First-principles data

Task: estimate the PET-MAD-S 1.6 (machine-learned potential) result for Mg4PtSn [R-3m, no. 166].
Answer: G_VRH 24.30 GPa, Hill-averaged Young's modulus 63.59 GPa, elastic stiffness coefficient c11 91.93 GPa, elastic stiffness coefficient c12 36.32 GPa, elastic stiffness coefficient c13 37.21 GPa and elastic stiffness coefficient c33 92.74 GPa

Task: estimate the MACE-MPA-0 (machine-learned potential) result for Sc3Te2Se2 [C2/m, no. 12].
Answer: V/N 25.6 Å^3/atom

Q: What does HSE03+SOC give for NiBi [Cmcm]?
A: The calculated E_gap is 0.00 eV.
When NiBi (B8_1, P63/mmc) is measured, the band gap is 0 eV (a metal, no gap).

Task: estimate the HSE06 result for BaCdBiF [P4/nmm, no. 129].
Answer: calculated E_gap 0.78 eV

Task: estimate the PBEsol result for SrCuGaN [P4/nmm, no. 129].
Answer: elastic stiffness coefficient c44 32.46 GPa, polycrystalline Poisson's ratio ν (Hill average) 0.324, vL (polycrystal) 4.716 km/s, polycrystalline shear wave velocity 2.407 km/s and θD^el 313.8 K

Task: estimate the HISS result for a (100)-oriented CaRhSi surface [P4/nmm, no. 129] (8.2 Å slab).
Answer: calculated E_gap 0.00 eV

Task: estimate the HSE06 result for the (100) surface of Li2BaAs2 [I4/mmm] (11.2 Å film).
Answer: calculated minimum direct band gap 0.914 eV

Q: What does r2SCAN+SOC give for a (110)-oriented TiTaW2 surface [F-43m, no. 216] (11.2 Å slab)?
A: The work function is 4.72 eV.